DFT results

Task: estimate the DFT-PBEsol result for HfZrTiN3 (space group P3m1) (+2.4% uniaxial strain along [11-20], other dimensions held).
Answer: average nearest-neighbor distance 2.189 Å, shortest bond length from N to its first coordination sphere 2.137 Å and longest N–neighbour distance in the first coordination sphere 2.311 Å

Q: What does revTPSS give for WNb3S7Se (space group P3m1) (-0.5% (0001) biaxial strain) (remark: doubtful)?
A: The average DOS within approximately ±0.4 eV of the Fermi level is 0.525 states/eV per atom.

Q: What does PBE+D3(BJ) give for Ta2Mo2O11 (space group R-3m) (at a pressure of 8 GPa) (remark: without LO-TO splitting)?
A: The highest Γ-point phonon frequency is 1066 1/cm.

Task: estimate the DFT-r2SCAN result for ordered CdS0.5Se0.5 (space group P3m1).
Answer: cell volume per atom 27.1 Å3/atom

Task: estimate the DFT-PBEsol result for InSc2BN4 (space group Cm) (+1.5% biaxial strain in the (010) plane).
Answer: strain energy Es 3.985 meV atom⁻¹ and average in-plane stress (σxx + σyy)/2 (tensile > 0) 3.530 GPa

Task: estimate the SevenNet-0 (machine-learned potential) result for CdZnO2 (space group R-3m).
Answer: elastic-constant Debye temperature TD 320.2 K

Q: What does PET-OMat-S (machine-learned potential) give for TiCoNi2Al2 (space group Amm2)?
A: The frequency of the lowest Γ-point optical mode (negative values denote imaginary frequencies) is 158.1 1/cm.

Q: What does DFT-PBE give for ordered Ga0.125Al0.875N (space group P3m1)?
A: The CBM effective mass is 0.31 m₀.